DFT results

Q: What does r2SCAN meta-GGA give for TiMoN2 in R-3m?
A: The formation enthalpy is -1.1 eV per atom.

Task: estimate the DFT (PBEsol) result for Hf$_2$SnO$_6$ in #164.
Answer: formation enthalpy -2.8 eV per atom